Computed values

*CH<sub>3</sub>CHC(O)CHCHCCH → *CH<sub>2</sub>CHC(O)CHCHCCH + *H over Mo(110)
functional: r2SCAN+rVV10//rev-vdW-DF2
remark: the same calculation in rev-vdW-DF2 missed its lab check
activation barrier from the adsorbed reactant: 0.41 eV